bismuth iron oxide (BiFeO3) (P4mm) by r2SCAN+U → density ρ 7.83 g cm⁻³ [experiment: BiFeO3 (R3c): density = 8.4 g/cm³]
Ag3RuO4 (P4122) by r2SCAN meta-GGA → density ρ 7.60 g cm⁻³